First-principles data

free pair of neutral molybdenum and barium atoms, lowest-energy state found, separate α and β spatial orbitals; scalar-relativistic CCSD(T) (remark: unlike r2SCAN's); net number of unpaired spins (1.2 Å apart): 0.00; net number of unpaired spins (1.5 Å apart): 2; net number of unpaired spins (1.6 Å apart): 2; net number of unpaired spins (1.8 Å apart): 2